* amorphous InGaO_x (In/Ga = 1/2), O atom (bonded to 4 In; 3.49 Å from the defect) at an O vacancy (charge +2; the missing O was bonded to 2 In and 1 Ga; nearest metals Ga at 2.2 Å, In at 2.5 Å, Ga at 2.5 Å, In at 2.9 Å and In at 3.5 Å): r²SCAN (remark: such values missed their lab check; a learned potential made the glass) quadrupole coupling C_Q of ¹⁷O -2.46 MHz, field-gradient asymmetry η 0.70
* amorphous In-Ga-Zn oxide (In:Ga:Zn = 1:4:1), O atom (bonded to 3 In and 1 Ga; 3.34 Å from the defect) at an O vacancy holding two H (charge +2; as one H on metal and a hydroxyl; the missing O was bonded to 2 Ga and 1 Zn; nearest metals Ga at 1.8 Å, Ga at 1.9 Å, Zn at 2.6 Å, Ga at 2.9 Å and Ga at 3.7 Å): r²SCAN (remark: such values missed their lab check; a learned potential made the glass) quadrupole coupling C_Q of ¹⁷O -2.46 MHz, field-gradient asymmetry η 0.16
* amorphous oxide with a metal composition of In:Ga:Zn = 3:1:1, O atom (bonded to 3 In and 1 Zn at 2.00 to 2.26 Å), pristine, quenched model 6: r2SCAN with semicore states (remark: such values missed their lab check; a learned potential made the glass) quadrupole coupling C_Q of ¹⁷O 3.88 MHz
* amorphous oxide with a metal composition of In:Ga:Zn = 2:1:3, O atom (bonded to 1 In and 2 Zn at 1.92 to 2.13 Å), pristine, quenched model 6: r2SCAN with semicore states (remark: such values missed their lab check; a learned potential made the glass) quadrupole coupling C_Q of ¹⁷O -1.49 MHz
* amorphous InZnO_x (In/Zn = 2/1), O atom (bonded to 3 In and 1 Zn at 2.03 to 2.31 Å), pristine, quenched model 4: r2SCAN with semicore states (remark: such values missed their lab check; a learned potential made the glass) quadrupole coupling C_Q of ¹⁷O 2.82 MHz
* amorphous GaZnO_x (Ga/Zn = 2/1), O atom (bonded to 2 Ga and 2 Zn; to 1 Ga and 2 Zn without the defect; 3.14 Å from the defect) at interstitial H (charge -1; as a hydroxyl; nearest metals Ga at 2.4 Å, Zn at 2.7 Å, Ga at 2.7 Å, Ga at 3.0 Å and Zn at 3.1 Å): HSE06 on r2SCAN geometries (remark: such values missed their lab check; a learned potential made the glass; metals trap two of the electrons) quadrupole coupling C_Q of ¹⁷O 2.48 MHz